MgYAl₄ (P3̄m1)
functional: PBEsol
density of states within about 0.4 eV of the Fermi energy: 0.459 states/eV per atom

Ir4As4Se3S (R3)
functional: PBEsol
CBM effective mass: 0.58 m₀